Calculated properties

formula; symmetry; case; theory; energy of the cheapest swap of two unlike atoms [eV]
Ca3LaP3; No. 198; -; r²SCAN; 0.07
Ag2HgGeSeS3; No. 7; elements: metals; r²SCAN; 0.14
Li3VO4; Pmn21; elements: metals; r²SCAN; 4.45
Ca4TiN4; No. 2; -; HSE06; 2.44